Simulation summary

Calculations on gaseous GaBr3(OMe2)⁻ (doublet, in loosely held pieces, anion of: tribromo(dimethyl ether)gallium) with ωB97X-D3(BJ) yield a smallest Ga–Br separation of 2.400 angstrom and an interatomic distance d(Ga-O) of 5.141 angstrom.